Calculated properties

- amorphous InGaZnO4 cooled from the melt at 270 K/ps, O atom (bonded to 1 In, 2 Ga and 1 Zn at 1.90 to 2.47 Å), pristine, quenched model 1: LAK on r2SCAN geometries (remark: such values missed their lab check; a learned potential made the glass) ¹⁷O quadrupolar coupling constant C_Q 2.44 MHz